Calculated properties

Compound, System, Method, Remark, Quadrupole coupling C_Q of ⁶⁷Zn [MHz]
amorphous InGaZnO4 (cooled at 3 K/ps), "Zn atom (bonded to 4 O at 1.95 to 2.06 Å), defect-free, quenched sample 7", LAK on r2SCAN geometries, such values missed their lab check; a learned potential made the glass, 29.0